Al$_{3}$N$_{2}$P (P31m) | PET-OMat-S (machine-learned potential) | lowest Γ-point phonon frequency excluding acoustic modes (imaginary reported as negative): 168.5 cm^-1 | Tr(κ$_{L}$)/3 at 300 K: 31.55 W/(m·K) | phonon thermal conductivity perpendicular to the c-axis at 300 K: 30.33 W/(m·K) | lattice thermal conductivity in the c direction at 300 K: 34.00 W/(m·K) | Tr(κ$_{L}$)/3 at 300 K with zero isotopic mass variance: 31.56 W/(m·K)
Ti3C2N (P-3m1), +1.6% uniaxial strain along [1-100] | r2SCAN | lowest Γ-point phonon frequency excluding acoustic modes (imaginary reported as negative): 175.2 cm^-1
Ba$_{2}$SrWO$_{6}$ (C2/m) | r2SCAN+D3(BJ)-ATM | mean electronic dielectric constant ε$_{∞}$: 4.103 | polarization-averaged long-wavelength refractive index: 2.026
ZnGeO$_{3}$ (Amm2) | PET-OMAD-S (machine-learned potential) | cell volume per atom: 14.3 Å³ per atom
Rb$_{2}$HgSe (Fm$\bar{3}$m) | r2SCANh | computed direct band gap: 2.824 eV
ordered In$_{0.25}$Al$_{0.75}$P$_{0.75}$Sb$_{0.25}$ (R3m) | vdW-DF-cx (remark: doubtful: it includes the strain energy of another functional's geometry) | formation energy: -0.32 eV/atom
In$_{2}$Al$_{5}$As$_{4}$Bi$_{3}$ (R3m), uniaxial strain ε = -0.8% along [1$\bar{1}$00] | HISS | computed E$_{g}$: 0.00 eV
MgHfCoGa (F$\bar{4}$3m), lattice parameters set to MgHfRhGa values | PBEsol+DMFT | computed E$_{g}$: 0.00 eV